Compound; Space group; System; Method; Remark; Result
Tc + W system (two neutral atoms in free space); -; lowest-energy electronic solution found, vs. two non-interacting atoms; scalar-relativistic Hartree-Fock; "not checked against measurements; lacks spin-orbit coupling, which matters here"; "interaction energy ΔE_int at 1.8 Å 5.295 eV; interaction energy ΔE_int at 2 Å 2.427 eV"
hexagonal Nb3AsTe3; #176; -; r²SCAN; -; "unit cell dimension a 10.487 Å; lattice parameter c 3.590 Å"
zinc-blende GeSi; F-43m; Sn on Ge's site, ordered model, neutral, 1e20 defects/cm³; r²SCAN + T-matrix and Boltzmann transport; "this method missed its lab check; the real, disordered material conducts heat much less well"; "LTC at room temperature with a 20 nm boundary MFP 8.76 W m⁻¹ K⁻¹; LTC at room temperature with a 100 nm boundary MFP 19.8 W m⁻¹ K⁻¹; LTC at room temperature with a 1000 nm boundary MFP 39.7 W m⁻¹ K⁻¹"
Ca/Ta co-doped rocksalt AlN with 25% Ca and 12.5% Ta on the cation sites; -; σ = 0, single SQS configuration, Al30Ca12Ta6N48; HSE06 on r²SCAN+rVV10 geometries; not checked against measurements; "valence-band maximum relative to that of the wurtzite phase, aligned at the anions 0.12 eV; conduction band minimum relative to that of the wurtzite phase, anion-aligned -0.07 eV"
amorphous HfO2 with 6.7 OH per 100 Å² of surface; -; "HfCl4 adsorbed on a full inhibitor layer of ethanethiol (bound by EtSH + OH* → C2H5S* + H2O; 3.3 per nm²), 1.19 nm² periodic slab, gas held at 10 Pa"; transition-state theory on rev-vdW-DF2//r²SCAN+rVV10; "not checked against measurements; one patch of a glass that a learned potential made; with estimated vibrations"; log10 θ_eq of the intact molecule at 250 °C, neglecting reactions -3.2
O-loss channel forming Ta(NH2)3⁻ in DEA to gaseous TaO(NH2)3; -; -; ωB97M-V//ωB97X-D3(BJ); not checked against measurements; thermodynamic energy threshold E_thr at 0 K 8.40 eV
underdense amorphous InGaZnO4 of density 5.53 g/cm³; -; "Ga atom (bonded to 4 O; 2.90 Å from the defect) at interstitial H (charge +1; as a hydroxyl; nearest metals Ga at 2.4 Å, In at 2.7 Å, Ga at 2.8 Å, Zn at 2.9 Å and Ga at 2.9 Å)"; LAK on r²SCAN geometries; "such values missed their lab check; a learned potential made the glass"; gallium-71 quadrupolar coupling C_Q 23.8 MHz
wurtzite AlN with Ca on 25% of the cation sites and Hf on 25% of the cation sites; -; stress-free, one quasi-random Al24Ca12Hf12N48 cell; r²SCAN; the same calculation in HSE06 missed its lab check; theoretical band-gap energy (counting any defect levels) 2.03 eV
near-interfacial V_O in an amorphous Al2O3/In3GaZn2O8 bilayer, both layers amorphous; -; 6.6 Å into the amorphous In3GaZn2O8 from interface 2, total charge 0, reaction: the O vacancy + H2 → 2 H on its cations; HISS; "one path at one site in one model; the H2 is bound to the site; an end point may not be fully relaxed; may include a change elsewhere in the stack; more than one step, with one saddle converged; not checked against measurements"; transition-state energy relative to the isolated neutral site and gas-phase H2 2.73 eV
single indium atom substituted into the rhodium lattice 4.3 Å beneath the (111) face; -; -; r²SCAN+rVV10 on rescaled rev-vdW-DF2 geometries; "the same calculation in rev-vdW-DF2 missed its lab check on pure metals; the slab may have a lower magnetic state"; formation energy of substitutional In at the Rh site relative to InH3(g) − 3/2 H2(g) and Rh(s) -2.28 eV
a-Al2O3 functionalized with OH at 7.2 groups/nm²; -; Hf atom (bonded to 4 Br, and to 3 O of the surface) of intact adsorbed HfBr4, at a coverage of 0.90/nm²; r²SCAN+rVV10; "one small patch, and a learned potential made the glass; the surface is metastable, as it has a lower form; a bond of the surface opens"; "minimum bond distance r_min(Hf–Br) 2.54 Å; longest Hf–Br bond length 2.72 Å; minimum adsorbate–substrate bond length d(Hf–O) 2.19 Å; max. Hf-O bond length (adsorbate-substrate) 2.38 Å; height along the surface normal, measured from the adsorbate-free slab's topmost heavy atom 0.3 Å"
amorphous In-Ga-Zn-O (In:Ga:Zn = 3:1:1); -; In atom (bonded to 6 O at 2.17 to 2.30 Å), quenched sample no. 2, free of defects; LAK on r²SCAN geometries; "such values missed their lab check, which had only other elements; a learned potential made the glass; the sign means little, as η is near 1"; C_Q(¹¹⁵In) 103 MHz
rutile GeO2; -; interstitial fluorine (F(i)) diffusion, path: the lowest for long-range travel along one line, charge +1; GGA-PBEsol; "a rival form or path lies close; not checked against measurements"; "lowest principal value of the elastic dipole difference, saddle point minus orientation-averaged ground state (positive = expansive) -13.3 eV; middle principal value of the elastic dipole difference between the transition state and the orientational average of the ground state, positive for expansion -3.6 eV; largest principal value of the saddle-point elastic dipole tensor relative to the orientationally averaged ground-state dipole tensor (positive for lattice expansion) 9.0 eV"
the CsCl-type NiAl(110) / about 10 Å of melt-quenched Ta3SiN2 / CsCl-type NiAl(110) junction; -; mean of 3 small samples, listed from the bottom up, close-packed rows parallel; r²SCAN + Landauer transport; "this method missed its lab check on sharp joins of pure metals; a learned potential made the glass"; Sharvin-corrected specific resistance 3.34 fΩ m²
gas-phase reaction HN(CH3)2 + Si(NH2)4 → NH3 + Si(NH2)3(N(CH3)2); -; "second reactant: a molecular model of an amino group; surface modeled: silicon nitride"; CCSD(T)//ωB97X-D3(BJ); "not checked against measurements; part of the path wasn't followed, so the barrier may be higher"; enthalpy of activation at 298 K (singlet pathway, from separated reactants) 101.8 kJ mol⁻¹
ionizing collision of an electron with a free OsOF molecule producing OsF + O⁺ + 2e; -; -; ωB97M-V//ωB97X-D3(BJ); "not checked against measurements; includes a large, rough spin-orbit shift"; thermodynamic energy threshold E_thr at 0 K 19.68 eV
the aqueous cleavage of the Si-O bond of SiF3-OSi(OH)3 (a cluster model of SiO2) by HF with H3O⁺; -; 3 further explicit waters, etchant at 1 mol/L, its parts already together, associative path; ωB97M-V/SMD//B3LYP-D4; this method missed its lab check; "relative electronic energy of the pre-reactive complex (separated reactants set to zero) -48.8 kJ mol⁻¹; electronic energy of TS1 (Si–F bond formation) relative to the isolated reactants -37.8 kJ mol⁻¹; ΔE_elec of the first intermediate (adduct) vs. separated reactants -70.3 kJ mol⁻¹; relative electronic energy of TS2 (Si–O bond forming, separated reactants = 0) -42.4 kJ mol⁻¹; electronic energy change on forming the second intermediate (an adduct) from the isolated reactants -65.4 kJ mol⁻¹; electronic energy ΔE of the third TS (transfer of H) measured from the isolated reactants -53.3 kJ mol⁻¹"
orthorhombic Si2ON2; #36; silicon-site lead (PbSi); r²SCAN with HSE06 band edges + a polaron self-interaction correction; "spin-orbit coupling matters here, and is left out; the host's gap may be too narrow"; "transition level ε(+1/0) measured from the VBM 0.42 eV; transition level ε(+1/0) measured down from the CBM 6.19 eV"
hexagonal La3TiSb5; #193; r2SCAN-relaxed structure; HSE06 + Boltzmann transport with a constant mean free path; "not checked against measurements; without dispersion, so weakly bound layers or chains may lie too far apart"; "orbital contribution to the transverse MR ratio (3-axis avg., B·λ = 100 T·nm) 3.4 %; orbital contribution to the transverse MR ratio (3-axis avg., B·λ = 1000 T·nm) 58 %; longitudinal orbital MR ratio [ρ(B) − ρ(0)]/ρ(0) at Bℓ = 100 T nm, three-axis mean 2.3 %; longitudinal orbital MR ratio [ρ(B) − ρ(0)]/ρ(0) at Bℓ = 1000 T nm, three-axis mean 33 %"
amorphous SiO2 of low density; -; one triplet O2 molecule; transition-state theory on PBE0-D3(BJ) on r²SCAN+rVV10 geometries; "not checked against measurements; the glass is a bond-switching model; the search can miss sites where the gas takes an electron or reacts; uncertain by an order of magnitude or more; a real film may be far more permeable; in some cells the top is approximate, as no saddle converged, or what the saddle joins is unconfirmed"; "log10 of the permeation coefficient in mol/(m·s·Pa) (low-pressure limit, 25 °C, median of 5 cells) -11.3; log10 of the permeation coefficient in mol/(m·s·Pa) (low-pressure limit, 200 °C, median of 5 cells) -11.9; log10 of the permeation coefficient in mol/(m·s·Pa) (low-pressure limit, 400 °C, median of 5 cells) -12.1; log10 of the permeation coefficient in mol/(m·s·Pa) (low-pressure limit, 900 °C, median of 5 cells) -12.2"
gas-phase abstraction TiCpCl3 + H → TiCpCl2 + HCl; -; -; PBE0-D3(BJ)//ωB97X-D3(BJ); the same calculation in ωB97M-V missed its lab check on activation energies; enthalpy of the doublet transition state relative to the separated reactants at 298 K 12.2 kJ mol⁻¹
gas-phase dissociation SeCl(NMe2) → SeCl + NMe2; -; -; ωB97M-V//ωB97X-D3(BJ); not checked against measurements; bond dissociation energy D_0 2.29 eV
gaseous CoCp(PH3); -; name: (cyclopentadienyl)(phosphine)cobalt; ωB97M-V//ωB97X-D3(BJ); not checked against measurements; "first vertical ionization energy 6.51 eV; adiabatic IE 6.31 eV; adiabatic electron affinity (AEA) 0.01 eV; vertical detachment energy of the anion 0.35 eV"
asymmetric 43.1° grain boundary (3 -15 5)/(13 -9 3) (Σ37) in L12 Al3Sc; -; -; GGA-PBEsol; not checked against measurements; grain boundary energy 1.18 J/m2